DFT results

As2GaIn4Sb3 [Imm2], (010) surface plane, 8.9 Å thick | DFT-r2SCAN | computed band-gap energy: 0.56 eV
CoLaP2Pd [P4/nmm], (110) surface plane, 4.1 Å thick | DFT-HSE06 | IP: 3.50 eV
In2Al2PSb3 [Cm], (010) surface, 10.9 Å film | DFT (LDA) | conduction band minimum below the vacuum level: 4.31 eV
NbCoGe [P63mc], (11-20) surface, 8.0 Å film | DFT (LDA) (remark: doubtful: it includes the strain energy of another functional's geometry) | surface energy γ: 2.83 J/m2
GaIn3N6Sc2 [C2/m] | PET-OMAD-S (machine-learned potential) | ΔE_f: -0.58 eV per atom
Ag2AuSr [R3m], (11-20) surface plane, 7.0 Å thick | DFT-PBEsol | computed band-gap energy: 0.00 eV
HgS2Zn [Pmn21] | MS1 (remark: doubtful: it includes the strain energy of another functional's geometry) | ΔE_f: -0.44 eV per atom
BiCl6Li2Rb [R-3], (11-20) surface plane, 9.9 Å thick | DFT-PBEsol (remark: doubtful: the cell's symmetry or starting geometry may have kept it from a lower structure) | surface energy γ: 0.20 J/m2
Ge3TaTi4 [I4/mcm], neutral v(Ti) defect, vs. pure elements, 32 atoms/cell | DFT-HSE06 (remark: doubtful: it includes the strain energy of another functional's geometry) | ΔE_f: 2.81 eV
CoCuS2 [R-3m], (11-20) surface plane, 8.3 Å thick | DFT-r2SCAN | conduction band minimum below the vacuum level: 5.34 eV
Ga2SiTe [I-42d], P(Si) defect, substituted fraction x = 1/8 | DFT (LDA) (remark: doubtful: it includes the strain energy of another functional's geometry) | substitution energy: -0.17 eV
AlIn3N6Sc2 [P31m] | MACE-MPA-0 (machine-learned potential) | bulk modulus: 122 GPa
Cl6IrK2Na [I4/m], I(Cl) defect (2-fold site), substituted fraction x = 1/18 | DFT-r2SCAN | substitution energy: 0.98 eV
Br4Cs2I2Tc [I4/mmm] | PET-OMAD-S (machine-learned potential) | elastic modulus C44: 10.49 GPa | ν_H: 0.301 | aggregate compressional wave velocity V_P: 2.087 km s⁻¹ | transverse elastic wave velocity in the polycrystal: 1.113 km s⁻¹ | Debye temperature Θ_D from the average sound velocity: 114.5 K
WC-type NTa, Cd(Ta) defect, substituted fraction x = 1/18 | r²SCAN+SOC | density of electronic states g(E) within roughly 0.4 eV on either side of the Fermi level: 0.177 states/eV per atom
O6UV2 [P-31m], Ga(V) defect, substituted fraction x = 1/6 | DFT-r2SCAN (remark: doubtful) | density of electronic states g(E) within roughly 0.4 eV on either side of the Fermi level: 0.328 states/eV per atom | spin polarization near the Fermi level: 99.93 %
AgS2Y [P3m1], (11-20) surface plane, 4.0 Å thick | r²SCAN+D3(BJ)-ATM | IP: 5.74 eV
U2N2Te [I4/mmm], (101) surface, 11.0 Å film | mBEEF (remark: doubtful: it includes the strain energy of another functional's geometry) | surface energy γ: 1.00 J/m2
MgCu2SiSe4 [Pmn21], In substituting for Si, 1 in 4 | rev-vdW-DF2 | computed largest energy gap near the Fermi level: 0.810 eV | computed energy of the lowest unoccupied state relative to the highest occupied state: 0.000 eV
VTe2 [P-6m2] | rVV10 | density of electronic states g(E) within roughly 0.4 eV on either side of the Fermi level: 0.620 states/eV per atom | spin polarization near the Fermi level: -12.28 % | maximum site-projected spin moment: 1.017 Bohr magnetons
Li2UN2 [P-3m1] | DFT-PBEsol | density of electronic states g(E) within roughly 0.4 eV on either side of the Fermi level: 0.842 states/eV per atom | spin polarization near the Fermi level: 50.65 % | maximum site-projected spin moment: 1.250 Bohr magnetons
SiW [P4/nmm], (100) surface plane, 11.0 Å thick | mBEEF (remark: doubtful: it includes the strain energy of another functional's geometry) | surface energy γ: 3.20 J/m2
Ir3Mo [P63/mmc], Pd(Ir) defect, substituted fraction x = 1/18 | DFT-PBEsol | density of electronic states g(E) within roughly 0.4 eV on either side of the Fermi level: 0.657 states/eV per atom
Ti3TaIn2 [P4/mmm], (110) surface, 9.3 Å film | DFT-HSE06 | density of electronic states g(E) within roughly 0.2 eV on either side of the Fermi level: 0.917 states/eV per atom